DFT results

When Nb4C3Cl2 (P-3m1) is calculated with vdW-DF3-opt2, the formation energy per atom is -0.93 eV/atom.
We ran r2SCAN+rVV10 on Rb2Sn5As6 (I-43m) and found that its formation energy per atom is -0.10 eV/atom.
When LaTa7O19 (P-6c2) (spin-paired calculation) is calculated with DFT-r2SCAN, the formation energy per atom is -3.21 eV/atom.
We ran DFT-r2SCAN on Y5As4Se (I4/m) and found that its formation energy per atom is -1.91 eV/atom.
When LiAgIn2Te4 (Pc) is calculated with DFT-r2SCAN, the formation energy per atom is -0.57 eV/atom.
When Ca4LaIr (I4/m) is calculated with DFT-PBEsol, the formation energy per atom is -0.23 eV/atom.
We ran DFT-r2SCAN on Ag2Cr3Hf4Si3O24 (R32) and found that its formation energy per atom is -2.60 eV/atom.
When RuRhIrZnGa2Ge2 (Pnn2) is calculated with DFT-r2SCAN, the formation energy per atom is -0.41 eV/atom.
When Pd8Te (I4/mmm) is calculated with DFT-r2SCAN, the formation energy per atom is -0.13 eV/atom.
We ran rev-vdW-DF2 on SrLa2Ta2O3N4 (Cmc2_1) and found that its formation energy per atom is -2.26 eV/atom.
We ran DFT-r2SCAN on Tl2SnCl6 (Fm-3m) and found that its formation energy per atom is -1.24 eV/atom.
We ran DFT-r2SCAN on SrLaFeMoO6 (P2_1) and found that its formation energy per atom is -2.71 eV/atom.
We ran DFT-PBEsol on TiVB2 (Pmma) and found that its formation energy per atom is -0.88 eV/atom.
When Nd14Cu2P6S7 (R-3m) is calculated with DFT-r2SCAN, the formation energy per atom is -1.93 eV/atom.
We ran DFT-HSE06 on K3As4OBr2Cl4F7 (P1) and found that its formation energy per atom is -1.78 eV/atom.
We ran DFT-r2SCAN on CsSbP2O7 (C2) and found that its formation energy per atom is -2.17 eV/atom.